* BrCl2IPdRb2 in Amm2: rVV10 computed band gap 1.06 eV
* Sc4NiCu2Ga in R-3m: r²SCAN density of states within about 0.2 eV of the Fermi level 0.666 states/eV per atom
* Pb2Se3Tl2 (110) in C2/m, 12.4 Å film: HISS ionization energy 5.00 eV
* F6SnSr in R-3, V_F (q = 0), 32-atom cell: r²SCAN largest shift of a host atom 0.335 Å